DFT-LDA run on Pca2₁ ZrO₂ with 6.25% Al on cation sites, compensated by vacancies on 1.56% of O sites, fully relaxed, one Zr₃₀Al₂O₆₃ special quasirandom structure (SQS), single-domain, x_1 along the long axis and x_3 along P, with P referenced to fluorite (remark: not checked against measurements) finished: stiffness matrix element C11 = 342 GPa, stiffness matrix element C22 = 386 GPa, stiffness matrix element C33 = 389 GPa, stiffness matrix element C23 = 133 GPa, stiffness matrix element C13 = 112 GPa, stiffness matrix element C12 = 140 GPa
r2SCAN+rVV10 run on dangling bond on twofold Al-coordinated O with H added near the interface between amorphous Al₂O₃ and a MoS₂ monolayer, 2.0 angstroms inside the Al₂O₃ (amorphous) from interface 2 (remark: one site in one model; a lower structure may be missing; a lower state of another sort isn't counted; not checked against measurements) finished: binding energy (positive if bound) relative to interstitial H 6.5 Å into the amorphous Al2O3 (Fermi level at the VBM of monolayer MoS2) = 1.16 eV, binding energy (positive if bound) relative to interstitial H 6.5 Å into the amorphous Al2O3 (Fermi level at mid-gap of monolayer MoS2) = 1.49 eV, binding energy (positive if bound) relative to interstitial H 6.5 Å into the amorphous Al2O3 (Fermi level at the CBM of monolayer MoS2) = 1.49 eV
scalar-relativistic CCSD(T) run on isolated neutral B–Cs atom pair, b = 0 trajectory on the lowest electronic state found, as a function of relative translational energy (remark: not checked against measurements; the basis may hold a barely bound electron too tightly) finished: minimum internuclear distance at a collision energy of 1000 eV = 0.4161 Å
r2SCAN meta-GGA run on the Σ9 (114)[1-10] symmetric tilt grain boundary in L12 Al3Sc (remark: not checked against measurements) finished: ideal work of separation = 2.25 J m⁻²
HSE06 on r2SCAN geometries run on Ga-Zn-O in the amorphous phase (Ga:Zn at. ratio 1:2), O atom (bonded to 4 Zn; 3.92 Å from the defect) at an O vacancy (charge 0; the missing O was bonded to 2 Ga and 1 Zn; nearest metals Ga at 1.6 Å, Ga at 1.6 Å, Zn at 2.9 Å, Zn at 3.4 Å and Zn at 3.4 Å) (remark: such values missed their lab check; a learned potential made the glass; includes a lasting rearrangement of the glass) finished: ¹⁷O C_Q = 4.76 MHz
a collision-limit estimate on ωB97M-V//PBE0-D3(BJ) run on the gas-phase reaction [Li(NMe2)]2 → 2 Li(NMe2) (remark: not checked against measurements) finished: upper bound on log10(k∞/s⁻¹) at 200 °C = -6.8, upper bound on log10(k∞/s⁻¹) at 300 °C = -2.3, upper bound on log10(k∞/s⁻¹) at 400 °C = 0.8
r2SCAN+rVV10 run on bare Mo(110) surface, reaction GaMe3 → GaMe2* + Me* (GaMe3 = trimethylgallium) at a full inhibitor layer of aniline (bound by aniline → C6H6N* + ½ H2; 2.6 per nm²), less one molecule per cell,, A = 1.54 nm² per cell (remark: not checked against measurements; from a constrained structure, not a true saddle) finished: energy of the transition state with respect to the separated reactants = -2.01 eV
r2SCAN+rVV10 run on amorphous SiO₂ with 4.1 OH/nm², reaction O-H* + Hf(NMe2)4 → O-Hf(NMe2)3* + HNMe2 (Hf(NMe2)4 = tetrakis(dimethylamido)hafnium) at a full inhibitor layer of tris(dimethylamino)(methyl)silane (bound by SiMe(NMe2)3 + H* → SiC5H15N2* + C2H7N; 1.4 per nm²), less one molecule per cell,, A = 1.45 nm² per cell (remark: not checked against measurements; one patch of a glass that a learned potential made; other bonds change too; the slab has a lower form) finished: reaction energy with the products still adsorbed, referenced to the separated reactants = -3.06 eV, overall reaction energy, separated reactants to separated products = -2.29 eV
PBEsol + Boltzmann transport with a constant mean free path run on Zr-Zn compound Zr₂Zn [I4/mmm], structure optimized with r2SCAN (remark: the same calculation in r2SCAN missed its lab check; the lattice has imaginary phonons at 295 K in one or more functionals) finished: low-field Hall coefficient R0 for H ∥ a at T = 295 K = -0.762 ×10⁻¹⁰ m³/C, low-field ordinary Hall coefficient RH at 295 K for B ∥ c = -0.755 ×10⁻¹⁰ m³/C, ordinary RH at 295 K (low-field limit, directional average, negative if electron-like) = -0.759 ×10⁻¹⁰ m³/C
PBEsol on HSE06 geometries run on α-aluminum(III) oxide [R3̄c], interstitial Cu (Cuᵢ), charge 0, spin 1/2, about C1 symmetry, nucleus: O with 4 Al at 1.87 to 2.00 Å, 1.89 Å from the atom with the most spin (remark: this charge is never the stable one) finished: ¹⁷O isotropic hyperfine coupling constant = -33.8 MHz, anisotropic ¹⁷O hyperfine coupling constant b (A∥ = a + 2b) = -1.61 MHz, ¹⁷O quadrupole coupling constant = 2.60 MHz, net spin within the atom's Voronoi cell = 0.014 electrons
r2SCAN+rVV10 with HSE06 band edges run on 1T-HfS2 [P-3m1], Si on Hf's site (remark: a charge may not be stable; such peaks were too low in GaN) finished: emission peak energy for radiative hole capture in charge state -1 = 1.30 eV
CCSD(T)//PBE0-D3(BJ) run on gas-phase reaction Ti(C5Me5)(OMe)3 + HF → TiF(OMe)3 + C5Me5H (remark: not checked against measurements) finished: heat of reaction at 298 K (ΔH, negative if exothermic) = -19.7 kJ/mol